DFT results

- Pt2Pd3Cu(1 1 0) slab (P4/mmm), 3.9 Å film: vdW-DF3-opt2 theoretical electronic band gap 0.00 eV
- Pd6SnBi2 (Cm), germanium replacing tin, 1 in 4: BEEF-vdW density of states within about 0.4 eV of the Fermi energy 0.388 states/eV per atom
- pyrite-type GeN2 (Pa-3), carbon replacing germanium, 1 in 16: PET-OMAD-S (machine-learned potential) substitution energy 5.47 eV
- Pt5Cu (C2/m), (100) surface, 11.6 Å film: r2SCAN average nearest-neighbour interatomic distance 2.673 Å, height difference between the highest and lowest nuclei in the film 9.562 Å, minimum interatomic distance 2.644 Å